At the PBEsol level, ScTiPd$_{2}$ (P4/mmm, No. 123) shows an electronic DOS in a window of about ±0.4 eV centered on the Fermi energy of 1.144 states/eV per atom.
According to r²SCAN, a Vac$_{\mathrm{V}}$[0] center (site 2 of 3) in HfV$_{3}$O$_{8}$ (Cm, No. 8) (36 atoms per supercell) has an avg. 1NN radial relaxation around the defect (+ outward, − inward) of 0.187 Å and a greatest distance moved by any host atom of 0.451 Å.
According to r2SCAN+rVV10, CsRbMgI4 (I4mm, tetragonal) has a cell volume per atom of 43.9 A^3/atom.
According to GFN1-xTB (tight binding), a Sb$_{\mathrm{Ge}}$ center (site 9 of 11) in SnGe$_{11}$ (P1, No. 1) (on 1 of 33 sublattice sites) has an electronic DOS in a window of about ±0.4 eV centered on the Fermi energy of 0.172 states/eV per atom.
According to HSE06, Mn$_{2}$IrRh$_{2}$PtAl$_{2}$ (P-4m2, No. 115) has a theoretical bandgap energy of 0.00 eV.
According to PET-OMAD-S (machine-learned potential), a neutral O vacancy (site 2 of 2) in Sn3O4 (Pbam) (42-atom cell, Sn-rich) (remark: doubtful: it relaxed to a cell whose proportions differ from the given one's by over 8%) has a defect formation energy of 1.36 eV.
According to GFN1-xTB (tight binding), Pb4SSe2Te (No. 11) has a bulk modulus B$_{0}$ of 98 GPa.
At the r2SCAN+SOC level, a B$_{\mathrm{C}}$[0] center in LaB$_{2}$C (R-3m, No. 166) (48 atoms per supercell, pure elements as reference) (remark: doubtful: it includes the strain energy of another functional's geometry) shows a defect formation energy of 0.89 eV.
At the PET-OMat-S (machine-learned potential) level, a Se$_{\mathrm{Cd}}$ center in cadmium silicon diphosphide (CdSiP$_{2}$) (I-42d, No. 122) (on 1 of 10 sublattice sites) shows a substitutional energy of 2.05 eV.
According to HSE06, Nb$_{5}$W$_{4}$Mo(110) (P4/mmm, No. 123) (slab thickness = 4.5 Å) (remark: doubtful: it includes the strain energy of another functional's geometry) has a surface energy γ of 3.04 J/m2.
According to LDA, a Co$_{\mathrm{Pd}}$ center in a sheet of FePd$_{2}$O$_{6}$ (on 1 of 8 sublattice sites) has an E$_{vac}$ − E$_{F}$ of 7.34 eV.
At the LAK level, a (010) slab of barium diazide (BaN$_{6}$) (P2$_{1}$/m, No. 11) (slab thickness = 10.8 Å) (remark: doubtful: it includes the strain energy of another functional's geometry) shows a surface energy γ of 0.40 J/m2.
At the PBEsol level, Sn3Si4C3 (Cm) shows an electronic DOS in a window of about ±0.4 eV centered on the Fermi energy of 0.217 states/eV per atom.
According to r²SCAN, the (11-20) surface of Cu4Al3 (R3m) (6.8 Å film) has an electronic DOS in a window of about ±0.2 eV centered on the Fermi energy of 0.287 states/eV per atom.
According to PET-OMat-S (machine-learned potential), a (001) slab of lutetium dodecaboride (LuB$_{12}$) (Fm-3m, No. 225) (slab thickness = 7.4 Å) has a surface energy γ of 3.43 J/m2.
According to HSE06, a V$_{\mathrm{S}}$[0] center (site 3 of 4) in GeSb$_{4}$S$_{7}$ (P-3m1, No. 164) (36 atoms per supercell) has a theoretical width of the largest electronic gap close to E$_{F}$ of 0.557 eV and a theoretical HOMO-LUMO gap of 0.557 eV.
At the PET-OMat-S (machine-learned potential) level, Ti5Pd6Al (Immm) shows a Debye temperature derived from elastic moduli of 291.4 K.
At the r²SCAN level, a neutral N vacancy (site 3 of 6) in YSc4InN6 (P3m1) (36-atom cell, from the pure elements) shows a defect formation energy of 3.93 eV.
At the HSE06 level, a neutral H interstitial in Li2TiN2 (P-3m1) (45-atom cell, from the pure elements) (remark: doubtful: it includes the strain energy of another functional's geometry) shows a defect formation energy of 2.45 eV.
According to r²SCAN, a Pt$_{\mathrm{i}}$[0] center in Sr$_{2}$Pt$_{4}$Ga$_{3}$As (C222, No. 21) (30 atoms per supercell) has an electronic DOS in a window of about ±0.4 eV centered on the Fermi energy of 0.369 states/eV per atom.
According to LDA, a Ga$_{\mathrm{Si}}$ center in Zr$_{5}$Sn$_{3}$Si (P6$_{3}$/mcm, No. 193) (on 1 of 4 sublattice sites) has an electronic DOS in a window of about ±0.4 eV centered on the Fermi energy of 0.618 states/eV per atom.
According to HSE06, MgRuRhSi(110) (F-43m, No. 216) (slab thickness = 8.4 Å) has an E$_{vac}$ − E$_{F}$ of 4.22 eV.
At the SevenNet-0 (machine-learned potential) level, a Zn$_{\mathrm{Ga}}$[0] center in Zn$_{3}$Ga$_{3}$Al (R-3, No. 148) (28 atoms per supercell, pure elements as reference) shows a defect formation energy of 0.00 eV.
At the optPBE-vdW level, NpCuPO(100) (P4/nmm, No. 129) (slab thickness = 3.7 Å) shows an E$_{vac}$ − E$_{F}$ of 4.23 eV.